Nb2VC2, (001) film, about 11 Å thick (on the ordered crystal's own axes) by DFT-r2SCAN → workfunction 3.19 eV
TaNb6Mo2(001) (space group C2/m, No. 12), 9.2 Å thick film by DFT-r2SCAN → workfunction 3.67 eV
Ta2Pd(001) (space group Fmmm, No. 69), 12.8 Å thick film by HSE12 → workfunction 4.57 eV
Sc3Rh4Cu(10-10) (space group R-3m, No. 166), 5.1 Å thick film by DFT-HSE06 → workfunction 3.70 eV
Mg2CuAl, thin (0001)-oriented layer, slab thickness of about 13 Å, indexed in the ordered cell, Mg atoms nearest the surface replaced with Ca by HLE17 → workfunction 2.68 eV
BaCoSi(100) (space group P4/nmm, No. 129), 9.7 Å thick film by r2SCAN+rVV10 → workfunction 2.66 eV
Mg5TiIr6, thin (001)-oriented layer, ~13 Å thick ({110} of the parent cubic lattice), outermost Mg replaced by In by DFT-HSE06 → workfunction 4.21 eV
MoReS3Te (space group Pm, No. 6), 2D sheet, 3L by DFT-r2SCAN (remark: doubtful) → workfunction 3.87 eV
Pt2Te(0001) (space group P63/mmc, No. 194), 4.3 Å thick film by r2SCAN+SOC → workfunction 4.92 eV
Fe2Pt4Pd3(100) (space group C2/m, No. 12), 8.2 Å thick film by EV93 → workfunction 4.08 eV
Ba6Pd2Zn, (11-20) film, about 8 Å thick (on the ordered crystal's own axes) by DFT-HSE06 (remark: doubtful: this k-mesh is coarse for a metal) → workfunction 2.21 eV
La3Pd3Ge(010) (space group Imm2, No. 44), 4.3 Å thick film by r2SCAN+SOC → workfunction 3.05 eV
BaAg2Sn2(100) (space group I4/mmm, No. 139), 7.2 Å thick film by MS-B86bl → workfunction 3.54 eV
Mg4GaSn5(110) (space group P4/mmm, No. 123), 7.1 Å thick film by DFT (LDA) → workfunction 4.25 eV
InSnSb(11-20) (space group P63mc, No. 186), 8.5 Å thick film by DFT (LDA) → workfunction 4.33 eV
ScHfCu, (100) film, about 8 Å thick, with Ni for the outermost Cu by MGGAC → workfunction 3.66 eV
Au5Ag2(001) (space group C2/c, No. 15), 14.9 Å thick film by HISS → workfunction 4.62 eV
RuB2 (space group Pmmn), (110) surface, 7.3 Å film by DFT (LDA) → workfunction 5.61 eV
perovskite CaNbO3(001), 8.2 Å thick film by DFT-PBEsol → workfunction 2.79 eV
L12 AuCu3 (space group Pm-3m), (311) surface, 6.7 Å film by DFT-PBEsol → workfunction 4.65 eV
MgYAl(10-10) (space group P-62m, No. 189), 12.6 Å thick film by r2SCAN+SOC → workfunction 3.26 eV
TiPt4, thin (001)-oriented layer, with a thickness of about 14 Å, orientation given in the ordered crystal's own axes by HISS+SOC → workfunction 4.76 eV
CrFe2Rh(100) (space group I4/mmm, No. 139), 5.4 Å thick film by DFT-PBEsol (remark: doubtful) → workfunction 4.64 eV
Fe4RhPd4(110) (space group I4/mmm, No. 139), 11.2 Å thick film by DFT-HSE06 → workfunction 4.23 eV